free-standing (11$\bar{2}$0) La$_2$O$_3$ slab (hexagonal, P-3m1) comprising 8 cation layers, indexed on a 3.9 × 3.9 × 6.1 Å cell, with 2 HF taken up on each face per 41 Å² cell by r2SCAN+rVV10 (remark: not checked against measurements) => effective co-ordination number of cation layer 1, counting inwards from each face and averaging the two 6.1, effective co-ordination number of cation layer 2, counting inwards from each face and averaging the two 6.5, effective co-ordination number of cation layer 3, counting inwards from each face and averaging the two 5.8, effective co-ordination number of cation layer 4, counting inwards from each face and averaging the two 5.9
HfZrO4 (Pc), W on Hf's site next to interstitial H, net spin 0 μB at charge +3 and 1 μB at charge +2 by DD-r2SCAN (remark: the pair isn't bound at some charges; the host also self-traps holes; such barriers missed their lab check, and real ones can be far lower) => classical activation energy for hole capture at charge +2, from the CC diagram 1.36 eV, Marcus barrier for valence-band hole capture by the +2 charge state 1.14 eV
reactant complex of the gas-phase ligand exchange Al(CH3CH(CH3)O)(CH3)2 + Ga(CH3)3 → Al(CH3)3 + Ga(CH3CH(CH3)O)(CH3)2, singlet by ωB97X-D3(BJ) => d(Ga–O) for the bond formed by the reaction 3.68 Å, Mayer bond index of the Ga-O bond that the reaction creates 0.00
β-Si$_3$N$_4$ (#176), pair made of a carbon-on-silicon substitution and a carbon-on-silicon substitution, net spin 0 μB at charge 0 and 1 μB at charge -1, in a metastable form at charge 0 by HISS (remark: one charge is never the lowest (negative U); the pair isn't bound at some charges) => generalized coordinate change ΔQ, charge states 0/-1 0.94 amu^½ Å, maximum displacement of any atom between the q = 0 and q = -1 geometries 0.12 Å
β-Ga$_2$O$_3$ (#12), pair made of an oxygen vacancy and a titanium-on-gallium substitution, on the Ga site with 6 O neighbours at a mean 2.00 Å and the O site with 4 Ga neighbours at a mean 2.01 Å, net spin 1 μB at charge +2 and 0 μB at charge +1, in a metastable form at charge +1 by HISS (remark: one charge is never the lowest (negative U); it has rearranged away from the named sites; the pair isn't bound at some charges) => generalized coordinate change ΔQ, charge states +2/+1 12.10 amu^½ Å, maximum displacement of any atom between the q = +2 and q = +1 geometries 1.34 Å
3C-SiC (F-43m) at a substitutional Be doping level of 7.6×10²⁰/cm³ (1.56% of Si sites), periodic array of neutral dopants, at the undoped r2SCAN lattice, site symmetry 3m, no spin-orbit coupling by r2SCAN meta-GGA (remark: not checked against measurements; another form is close in energy, and other methods may prefer it) => depth of the Fermi level below the VBM 0.048 eV, distance of the Fermi level below the bottom of the conduction band 1.758 eV
reaction of SiH(SiH$_3$)F-SiH$_3$ with H$_2$O$_2$/HCl in water (Si-Si bond oxidation, silicon cluster model), 3 further explicit waters, etchant at 1 mol/L, its parts already together, multistep oxidation by ωB97M-V/SMD//B3LYP-D4 (remark: this method missed its lab check) => Gibbs free energy barrier at 25 °C (largest rise from the reactants or any preceding minimum) 97.1 kJ mol⁻¹, base-10 logarithm of the per-bond Eyring rate in s⁻¹ at 25 °C and a pre-associated etchant concentration of 1 mol L⁻¹ -4.2
3C-SiC (#216), pair made of a silicon vacancy and a phosphorus-on-silicon substitution, 3C polytype, charge 0, spin 3/2, about Cs symmetry, nucleus: Si with 4 C at 1.84 to 1.90 Å, 3.72 Å from the atom with the most spin, mean of 2 alike by PBEsol on HSE06 geometries => Voronoi atomic spin population ρ 0.013 electrons
surface reaction SiH$_2$Cl$_2$* → SiHCl$_2$* + H* over CoSi(100) (Co/Si termination) at an acac coverage of 2.6 per nm², 1.56 nm² cell, acac: acetylacetonate by harmonic transition-state theory on RPBE//rev-vdW-DF2 => log10 of the site-normalized backward rate constant in s⁻¹ at unit coverages, 300 °C 0.2
SiCl$_2$I* dissociation into SiCl$_2$* + I* on ScSi(010) (Sc/Si termination, c < a < b setting) by harmonic transition-state theory on r2SCAN+rVV10//rev-vdW-DF2 (remark: the same calculation in rev-vdW-DF2 missed its lab check on barriers; further bonds break past the saddle) => log10 k$_{fwd}$ (s⁻¹) at 200 °C 11.0, log10 k$_{fwd}$ (s⁻¹) at 300 °C 11.2, log10 k$_{fwd}$ (s⁻¹) at 400 °C 11.4, log10 of the site-normalized backward rate constant in s⁻¹ at unit coverages, 300 °C 0.1
amorphous HfO2 on amorphous InGaZn4O7, Zn atom (bonded to 2 O at 2.07 to 2.19 Å and 1 Hf at 3.23 Å; 1.7 Å from the defect's centre; 1.9 Å into the amorphous HfO2 from the interface) at an O vacancy (charge 0; 3.1 Å into the amorphous HfO2 from the interface) in a stack by PBEsol ΔSCF on HSE06 geometries (remark: atoms' shifts narrowly missed their lab check; one small model of the interface; includes a wider rearrangement of the stack) => ΔBE (Zn 2p, same atom, with defect minus without) -0.44 eV, Zn 2p core-level shift in the initial-state approximation, with respect to the same atom in the absence of the defect 0.34 eV, final-state relaxation contribution to the Zn 2p BE shift vs. the same atom with no defect -0.78 eV
cubic zinc-blende AlN with 8.33% of the cations substituted by Sr and 8.33% by Zr, stress-free, one quasi-random Al40Sr4Zr4N48 cell by DFT-LDA (remark: not checked against measurements) => energy referenced to the wurtzite polymorph 49.7 meV per formula unit